Computed values

Calculations on the (110) facet of ordered Ge0.5Si0.5O2 (#20) (15.2 Å film) with PBE+D3 yield an electron affinity of 4.32 eV.
Calculations on the (001) facet of NiCoGeSi (#4) (4.6 Å film) with DFT-PBEsol yield a density of states within about 0.2 eV of the Fermi energy of 0.769 states/eV per atom.
Calculations on the (111) facet of B32 CdLi (3.8 Å film) with rSCAN (remark: doubtful: it includes the strain energy of another functional's geometry) yield a surface energy per unit area of 0.97 J m⁻².
With revPBE, we obtain for a neutral Nb vacancy defect in Ti3NbSi4 (#47) (32-atom cell, from the pure elements) (remark: doubtful: it includes the strain energy of another functional's geometry) a formation energy E_f of 1.50 eV.
Calculations on the (110) facet of η-Sn4Au (#68) (8.5 Å film) with DFT-PBEsol yield a work function Φ of 4.15 eV.
Calculations on TiNbO4 (Cmmm) with vdW-DF (remark: doubtful: it includes the strain energy of another functional's geometry) yield a formation energy from the elements of -2.96 eV atom⁻¹.
Calculations on Cu2O (Pn-3m) with HSE03 yield a calculated energy gap of 1.79 eV. As measured, it has a band gap of 2.02 eV.
Calculations on C substituting for N in CrN (I4/mmm) (1 in 16) with DFT-PBEsol (remark: doubtful) yield a density of states within about 0.4 eV of the Fermi energy of 0.663 states/eV per atom and a spin polarization ratio near the Fermi energy of -1.16 %.
Calculations on In6P4SbAs (Cm) with HSEsol (remark: doubtful: it includes the strain energy of another functional's geometry) yield a mixing energy relative to In3P2As and In3P2Sb in the Imm2 structure of 3.879 meV/atom.
Calculations on the (010) surface of Ga3As2Sb (Cc) (10.7 Å film) with DFT-PBEsol yield an average distance from each atom to its closest neighbor of 2.469 Å, a slab thickness between the outermost nuclei of 9.107 Å and a closest atom–atom distance of 2.390 Å.
With DFT-PBEsol, we obtain for the (11-20) surface of alpha-Ti (P63/mmc) (5.9 Å film) a calculated energy gap of 0.00 eV. Measurements on bulk Ti (P63/mmc) find a band gap of 0 eV (a metal, no gap).
Calculations on the (010) surface of TiGeO4 (Cmmm) (16.3 Å film) with BLYP yield an electron affinity of 6.29 eV.